Simulation summary

crystal  case  functional  electron effective mass [m_0]
hexagonal boron nitride  +2.25% shear deformation between [11-20] and [1-100]  PBE  0.53